First-principles data

PET-OMat-S (machine-learned potential) gives La₂IrRh (Fm3̄m) a polycrystalline shear modulus in the Voigt-Reuss-Hill approximation of 11.90 GPa, a Hill-averaged Young's modulus of 34.19 GPa, a stiffness matrix element C11 of 114.0 GPa, a stiffness matrix element C12 of 77.61 GPa, a stiffness matrix element C44 of 8.89 GPa and a Poisson's ratio (Voigt–Reuss–Hill average) of 0.436.